{"compound": "pristine molybdenum (110) substrate", "system": "O atom (in MoO2; bonded to Mo, and to 3 Mo of the surface) of the adsorbed product of the step MoO2Cl* → MoO2* + Cl* (earlier: MoO2Cl2 dissociates at its bond to Cl), at a coverage of 0.89/nm²", "method": "r2SCAN+rVV10", "remark": "the product may have lower forms", "d_O-Mo [Å]": 2.03, "distance from O to the nearest surface Mo atom [Å]": 2.08, "length of the longest bond from oxygen to surface molybdenum [Å]": 2.25, "height z (z = 0 at the top heavy atom of the adsorbate-free surface) [Å]": 1.4}
{"compound": "hydroxylated monoclinic HfO2(-111), with 2.3 terminal OH and 2.3 bridging OH per nm²", "system": "O atom (in Cl3MoO; bonded to Mo) of the adsorbed product of the step O-H* + MoOCl4 → O-MoOCl3* + HCl, coverage 0.76 per nm²", "method": "r2SCAN+rVV10", "remark": "the product may have lower forms", "d_O-Mo [Å]": 1.67, "height z (z = 0 at the top heavy atom of the adsorbate-free surface) [Å]": 2.8}
{"compound": "bare RuAl (110) substrate", "system": "O atom (bonded to Mo, and to Al and Ru of the surface) of intact adsorbed MoO2Cl2, at a coverage of 1.00/nm²", "method": "r2SCAN+rVV10", "remark": "partly dissociated, with a bond stretched by over 18%; at best metastable, as a reacted form is lower", "d_O-Mo [Å]": 1.95, "d(O–Al_surf) [Å]": 1.88, "d(O–Ru_surf) [Å]": 2.10, "height z (z = 0 at the top heavy atom of the adsorbate-free surface) [Å]": 1.6}
{"compound": "pristine tungsten (110) substrate", "system": "O atom (in Cl3MoO; bonded to Mo, and to W of the surface) of the adsorbed product of the step MoOCl4 → MoOCl3* + Cl*, at a coverage of 0.88/nm²", "method": "r2SCAN+rVV10", "remark": "not fully relaxed in its magnetic state; the product may have lower forms", "d_O-Mo [Å]": 1.98, "d(O–W_surf) [Å]": 1.86, "height z (z = 0 at the top heavy atom of the adsorbate-free surface) [Å]": 2.1}